Compound  Symmetry  Case  Method  Result
Cd2GeSiN4  I-42m  +1.5% biaxial strain in the (001) plane  r2SCAN  out-of-plane strain normal to (001) -1.304 %
hexagonal LaH3 (lanthanum trihydride)  P63/mmc  -  r2SCAN  V/N 12 Å3/atom